DFT results

| Compound | Symmetry | Case | Functional | Remark | Result |
|---|---|---|---|---|---|
| hafnium molybdenum silicide HfMoSi | Pnma | - | GGA-PBEsol | - | formation enthalpy -0.75 eV atom⁻¹ |
| CsCl-type TiRu(110) surface | - | film thickness 10.8 Å | GGA-PBEsol | - | density of states N(E) averaged over approximately EF ± 0.2 eV 0.678 states/eV per atom |
| GaAl2BAs4 | Pm | neutral As vacancy (site 2 of 4), 32-atom cell, from the pure elements | r2SCAN meta-GGA | - | defect formation enthalpy ΔHf 3.68 eV |
| iridium platinum silicide IrPtSi2 | - | (100) thin film, approximately 7 Å thick, indexed in the ordered unit cell, with Ru on the outermost Ir sites | GGA-PBEsol | - | work function Φ 4.84 eV |
| calcium molybdenum oxide CaMoO4 | - | (001) thin film, roughly 8 Å in thickness, outermost O sites occupied by S | DFT-LDA | - | ionization energy 6.68 eV |
| hafnium tantalum carbide HfTa2C3 | P-3m1 | neutral missing Ta atom, pure-element reservoirs, 24-atom supercell | DFT-LDA | doubtful: it includes the strain energy of another functional's geometry | defect formation enthalpy ΔHf 6.37 eV |
| yttrium hafnium zirconium oxide Y2HfZrO7 | Imma | - | PW91 | doubtful: it includes the strain energy of another functional's geometry | formation energy referenced to the Fd-3m phases of Y2Hf2O7 and Y2Zr2O7 0.226 meV/atom |
| HfNbCN | R3m | - | AM05 | - | density of states N(E) averaged over approximately EF ± 0.4 eV 0.319 states/eV per atom |